Computed values

formula  space group  method  result
ZnAuCsSe$_2$  Cmme  MACE-MPA-0 (machine-learned potential)  G$_{VRH}$ 7.89 GPa; E$_{Hill}$ 20.47 GPa; ν$_H$ 0.297; aggregate compressional wave velocity V$_P$ 2.160 km s⁻¹; transverse wave speed c$_T$ in a polycrystalline solid 1.161 km s⁻¹; elastic-constant Debye temperature T$_D$ 122.4 K
Y2PtAu  P4/mmm  PET-OMat-S (machine-learned potential)  G$_{VRH}$ 28.65 GPa; E$_{Hill}$ 77.92 GPa; C$_{11}$ 120.9 GPa; C$_{12}$ 77.65 GPa; C$_{13}$ 77.54 GPa; C$_{33}$ 127.5 GPa
OsThH$_6$  R-3m  PBEsol+SOC  G$_{VRH}$ 64.15 GPa; E$_{Hill}$ 161.1 GPa; C$_{11}$ 232.6 GPa; C$_{12}$ 68.11 GPa; C$_{13}$ 64.25 GPa
ZnHg2Te3  I-4m2  Stillinger-Weber (force field)  G$_{VRH}$ 15.85 GPa; E$_{Hill}$ 42.62 GPa; C$_{11}$ 72.33 GPa; C$_{12}$ 29.73 GPa; C$_{13}$ 36.44 GPa; C$_{33}$ 61.08 GPa
ordered Sc$_{0.2}$In$_{0.8}$N  I-4m2  MACE-MPA-0 (machine-learned potential)  G$_{VRH}$ 43.94 GPa; E$_{Hill}$ 116.4 GPa; C$_{11}$ 190.5 GPa; C$_{12}$ 53.33 GPa; C$_{13}$ 91.08 GPa; C$_{33}$ 141.3 GPa
Cd$_3$CaF$_8$  Pm-3m  PET-OMAD-S (machine-learned potential)  G$_{VRH}$ 31.01 GPa; E$_{Hill}$ 84.47 GPa; max. Γ phonon freq. (computed cell) 388.7 cm-1; mixing enthalpy with respect to Fm-3m CaF$_2$ and Fm-3m CdF$_2$ 0.844 meV atom⁻¹; ν$_H$ 0.362; aggregate compressional wave velocity V$_P$ 5.069 km s⁻¹
Ac$_4$Se$_3$STe$_2$  Cm  MACE-MPA-0+D3(BJ) (machine-learned potential)  G$_{VRH}$ 22.34 GPa; E$_{Hill}$ 59.08 GPa; max. Γ phonon freq. (computed cell) 226.4 cm-1; mixing enthalpy with respect to P-3m1 Ac$_2$S$_2$Te and P-3m1 Ac$_2$Se$_2$Te 5.900 meV atom⁻¹; transverse wave speed c$_T$ in a polycrystalline solid 1.762 km s⁻¹; elastic-constant Debye temperature T$_D$ 183.1 K
Al$_4$CSO$_3$  Cmc2$_1$  MACE-MPA-0+D3(BJ) (machine-learned potential)  G$_{VRH}$ 57.83 GPa; E$_{Hill}$ 150.2 GPa; max. Γ phonon freq. (computed cell) 786.5 cm-1; mixing enthalpy with respect to Cmc21 Al$_4$CO$_4$ and Cmc21 Al$_4$CS$_4$ -28.82 meV atom⁻¹; ν$_H$ 0.298; aggregate compressional wave velocity V$_P$ 8.511 km s⁻¹